* Mn(H2SO4)2(HSO4)2 (P2_1/c): r²SCAN+U+rVV10 and HSE06 static dielectric constant ε_0 5.2